DFT results

r²SCAN with semicore states predicts that an In atom (bonded to 5 O at 2.03 to 2.29 Å) in low-density amorphous structure of InGaZnO4 at 5.53 grams per cubic centimetre (defect-free, melt-quenched sample 4) (remark: such values missed their lab check, which had only other elements; a learned potential made the glass) has a ¹¹⁵In quadrupolar coupling constant C_Q of -231 MHz.

DFT-r2SCAN gives an In atom (bonded to 5 O at 2.12 to 2.19 Å) in amorphous In-Ga-Zn oxide (In:Ga:Zn = 10:1:1) (defect-free, quenched sample 3) (remark: such values missed their lab check, which had only other elements; a learned potential made the glass) a ¹¹⁵In quadrupolar coupling constant C_Q of 166 MHz and an asymmetry parameter η of the electric field gradient tensor of 0.75.

DFT-r2SCAN predicts that an In atom (bonded to 6 O; 3.78 Å from the defect) at interstitial H (charge -1; as H on metal; nearest metals In at 2.0 Å, In at 2.0 Å, Zn at 2.8 Å, In at 2.9 Å and In at 3.8 Å) in amorphous indium-zinc oxide (1:1 In:Zn) (remark: such values missed their lab check, which had only other elements; a learned potential made the glass; usually not the lowest form at this charge; the sign means little, as η is near 1) has a ¹¹⁵In quadrupolar coupling constant C_Q of 249 MHz and an asymmetry parameter η of the electric field gradient tensor of 0.98.

HSE06 on r²SCAN geometries predicts that an In atom (bonded to 5 O; 2.73 Å from the defect) at interstitial H (charge +1; as a hydroxyl; nearest metals Zn at 2.4 Å, In at 2.7 Å, In at 2.7 Å, Zn at 2.8 Å and In at 2.9 Å) in amorphous indium-zinc oxide (2:1 In:Zn) (remark: such values missed their lab check, which had only other elements; a learned potential made the glass; includes a lasting rearrangement of the glass; the sign means little, as η is near 1) has a ¹¹⁵In quadrupolar coupling constant C_Q of -142 MHz.

HSE06 on r²SCAN geometries predicts that an In atom (bonded to 6 O; 3.44 Å from the defect) at an O vacancy holding one H (charge -1; as H on metal; the missing O was bonded to 1 In, 1 Ga and 1 Zn; nearest metals In at 2.2 Å, In at 2.6 Å, Ga at 3.3 Å, Zn at 3.6 Å and Ga at 3.8 Å) in non-crystalline In–Ga–Zn oxide with [In]:[Ga]:[Zn] = 2:1:1 (remark: such values missed their lab check, which had only other elements; a learned potential made the glass; it may ionize in a larger cell; metals trap two of the electrons, and in HSE06 such forms are almost never as stable as charge +1; includes a lasting rearrangement of the glass) has a ¹¹⁵In quadrupolar coupling constant C_Q of -144 MHz.

LAK on r²SCAN geometries predicts that an In atom (with a share of the trapped electrons; neighbours O at 2.18, 2.22, 2.24, 2.32 and 2.36 Å; nearest metal In at 2.90 Å; 6.36 Å from the defect) at interstitial H (charge -1; as a hydroxyl; nearest metals In at 2.7 Å, In at 2.9 Å, In at 2.9 Å, In at 3.0 Å and In at 3.2 Å) in non-crystalline In2O3 (remark: such values missed their lab check, which had only other elements; a learned potential made the glass; the structure isn't a minimum in HSE06; it may ionize in a larger cell; metals trap two of the electrons, and in HSE06 such forms are almost never as stable as charge +1; includes a lasting rearrangement of the glass; the sign means little, as η is near 1) has a ¹¹⁵In quadrupolar coupling constant C_Q of -112 MHz and an asymmetry parameter η of the electric field gradient tensor of 0.95.

LAK on r²SCAN geometries predicts that an In atom (bonded to 5 O at 2.07 to 2.32 Å) in non-crystalline In–Ga–Zn oxide with [In]:[Ga]:[Zn] = 3:1:1 (defect-free, melt-quenched sample 4) (remark: such values missed their lab check, which had only other elements; a learned potential made the glass; the sign means little, as η is near 1) has a ¹¹⁵In quadrupolar coupling constant C_Q of 197 MHz.

LAK on r²SCAN geometries predicts that an In atom (bonded to 5 O; 3.76 Å from the defect) at an O vacancy holding two H (charge +2; as one H on metal and a hydroxyl; the missing O was bonded to 1 In and 2 Ga; nearest metals Ga at 1.8 Å, Ga at 1.9 Å, In at 2.4 Å, Ga at 3.4 Å and In at 3.8 Å) in amorphous In-Ga oxide (In:Ga = 1:1) (remark: such values missed their lab check, which had only other elements; a learned potential made the glass) has a ¹¹⁵In quadrupolar coupling constant C_Q of -271 MHz.